tetragonal ordered ZnS0.2Se0.8 (space group I-4, no. 82); Stillinger-Weber (force field); bulk modulus K: 72 GPa
orthorhombic Sc5GaN6 (space group Pmmm, no. 47); PBEsol; bulk modulus K: 213 GPa